Computed values

Task: estimate the r2SCAN (on a learned potential's structures, which DFT didn't relax again where its forces were small, with any size correction from that potential's own relaxations) result for RaSrTa4N8 (P-31m).
Answer: copper interstitial migration energy along the most favorable pathway 0.776 eV

Task: estimate the r2SCAN (on a learned potential's structures, which DFT didn't relax again where its forces were small, with any size correction from that potential's own relaxations) result for SrY2O4 (strontium yttrium oxide) (Pnma).
Answer: copper interstitial migration energy along the most favorable pathway 0.844 eV

Q: What does r2SCAN (on a learned potential's structures, which DFT didn't relax again where its forces were small, with any size correction from that potential's own relaxations) give for Gd2Zr2O7 (Fd-3m) (remark: here with no correction for the supercell's size)?
A: The copper interstitial migration energy along the most favorable pathway is 1.393 eV.

Task: estimate the r2SCAN (on a learned potential's structures, which DFT didn't relax again where its forces were small, with any size correction from that potential's own relaxations) result for zircon-type TmCrO4.
Answer: copper interstitial migration energy along the most favorable pathway 0.01 eV

Q: What does r2SCAN (on a learned potential's structures, which DFT didn't relax again where its forces were small, with any size correction from that potential's own relaxations) give for cubic BZO?
A: The copper interstitial migration energy along the most favorable pathway is 1.25 eV.

Task: estimate the r2SCAN (on a learned potential's structures, which DFT didn't relax again where its forces were small, with any size correction from that potential's own relaxations) result for InAlO3 (P6_3/mmc).
Answer: copper interstitial migration energy along the most favorable pathway 0.213 eV

Task: estimate the r2SCAN (on a learned potential's structures, which DFT didn't relax again where its forces were small, with any size correction from that potential's own relaxations) result for HfGeO4 (hafnium germanate) (I4_1/amd) (ion: Cu, by: interstitial, directions: 1).
Answer: copper interstitial migration energy along the most favorable pathway 0.11 eV

Task: estimate the r2SCAN (on a learned potential's structures, which DFT didn't relax again where its forces were small, with any size correction from that potential's own relaxations) result for CaAlO(BO3) (Ccc2).
Answer: copper interstitial migration energy along the most favorable pathway 0.876 eV

Task: estimate the r2SCAN (on a learned potential's structures, which DFT didn't relax again where its forces were small, with any size correction from that potential's own relaxations) result for Pr3Ga5O12 (Ia-3d).
Answer: copper interstitial migration energy along the most favorable pathway 0.429 eV

Q: What does r2SCAN+U (on a learned potential's structures, which DFT didn't relax again where its forces were small, with any size correction from that potential's own relaxations) give for pyrophanite (manganese(II) titanate) (R-3) (ion: Cu, by: interstitial, directions: 1)?
A: The copper interstitial migration energy along the most favorable pathway is 1.229 eV.

Task: estimate the r2SCAN (on a learned potential's structures, which DFT didn't relax again where its forces were small, with any size correction from that potential's own relaxations) result for Pr2ScNbO7 (Imma) (ion: Cu, by: interstitial, directions: 1).
Answer: copper interstitial migration energy along the most favorable pathway 1.243 eV

Q: What does r2SCAN+U (on a learned potential's structures, which DFT didn't relax again where its forces were small, with any size correction from that potential's own relaxations) give for SrBi3Fe3TiO12 (R3)?
A: The copper interstitial migration energy along the most favorable pathway is 0.997 eV.